DFT results

Calculations on the initial uptake of HfCl4 after the inhibitor bis(dimethylamino)dimethylsilane (100 Pa; a full layer wherever it stays) on disordered RuO2 layer on Ru(0001), with 3.8 OH per nm² (a model of ruthenium's native oxide) versus amorphous SiO2 with 4.1 OH per nm² (precursor partial pressure 10 Pa) with transition-state theory on rev-vdW-DF2//r2SCAN+rVV10 (no better than guessing on published processes) (remark: this method missed its lab check on sticking probabilities; first steps on ideal surfaces, not a film's selectivity; one patch of a glass that a learned potential made; the limits are for a further step that takes 1 s or no time; the slab has a lower form; this approach missed its lab check on selectivity; uptake on SiO2 is rough; uptake on oxidised Ru is rough) yield a lower bound of log10 of the oxidized-Ru-to-SiO2 uptake-rate ratio at 150 °C of -1.7, a lower bound of log10 of the oxidized-Ru-to-SiO2 uptake-rate ratio at 250 °C of -4.0, an upper limit of log10 of the uptake rate on oxidised Ru over that on SiO2 at 150 °C of 1.6 and an upper limit of log10 of the uptake rate on oxidised Ru over that on SiO2 at 250 °C of 2.2.